scalar-relativistic Hartree-Fock gives a free pair of neutral magnesium and manganese atoms (lowest-energy state found, separate α and β spatial orbitals) (remark: unlike r2SCAN's) a net number of unpaired spins at a separation of 2.2 Å of 7 and a net number of unpaired spins at a separation of 2.4 Å of 7.
scalar-relativistic r2SCAN gives a free pair of neutral fluorine and zinc atoms (lowest-energy state found, separate α and β spatial orbitals) a net number of unpaired spins at a separation of 0.45 Å of 1, a net number of unpaired spins at a separation of 0.5 Å of 1, a net number of unpaired spins at a separation of 0.6 Å of 1, a net number of unpaired spins at a separation of 0.7 Å of 1, a net number of unpaired spins at a separation of 0.8 Å of 1 and a net number of unpaired spins at a separation of 0.9 Å of 1.